{"compound": "C on O's site with added F near the interface of amorphous SiO2 on amorphous InGaZnO4 (model 2)", "system": "2.0 Å into the amorphous InGaZnO4 from interface 1", "method": "DFT-r2SCAN", "remark": "one site in one model; a metastable level in HSE06; the glass itself may hold the carrier; includes a wider rearrangement of the stack; the same calculation in HSE06 missed its lab check", "transition level above valence band of amorphous InGaZnO4 (+2/+1) [eV]": 1.20}